Calculated properties

| crystal | symmetry | functional | result |
|---|---|---|---|
| CuInGe2O6 | R3 | SevenNet-0 (machine-learned potential) | elastic constant C44 52.96 GPa; Poisson's ratio (Hill average) 0.307; longitudinal speed of sound in a polycrystal 5.912 km/s; transverse speed of sound in a polycrystal 3.118 km/s; elastic Debye temperature 470.5 K |
| Ag3 Bi1 Te4 | #12 | HSE06 | calculated band gap 0.00 eV |